* bare Ru(0001), reaction C4H9S* + NH3 → BuSH + NH2* at a full inhibitor layer of butanethiol (bound by BuSH → C4H9S* + ½ H2; 5.7 per nm²), 1.57 nm² cell: rev-vdW-DF2//r2SCAN+rVV10 (remark: r2SCAN+rVV10 missed its lab check on layers' densities and losses) energy of the adsorbed products relative to the separated reactants 0.96 eV, ΔEr for non-interacting reactants going to non-interacting products 1.71 eV, energy cost of desorbing the volatile by-product 0.75 eV